Calculated properties

Q: What does optPBE-vdW give for NbSn2PtS8 [P2/m]?
A: The energy of formation is -0.60 eV/atom.

Q: What does SevenNet-0 (machine-learned potential) give for rhombohedral Ga₂NP [R3m, #160] (+3% biaxial strain in the (0001) plane)?
A: The energy relative to the unstrained cell is 11.81 meV/atom and the mean in-plane stress, positive in tension is 3.819 GPa.

Task: estimate the r²SCAN+rVV10 result for MgGeP2 [I-42d] (remark: doubtful: it includes the strain energy of another functional's geometry).
Answer: energy of formation -0.39 eV/atom

Q: What does PBEsol give for trigonal Cu₂Pb₄SeTe₅ [P3m1, #156]?
A: The energy of formation is -0.17 eV/atom.